DFT results

| Compound | Symmetry | Theory | Near-Fermi-level density of states (DOS, window half-width ≈ 0.2 eV) [states/eV per atom] |
|---|---|---|---|
| InGa3N3As | #8 | r²SCAN | 0.043 |
| Ga2NSb | #26 | WC | 0.201 |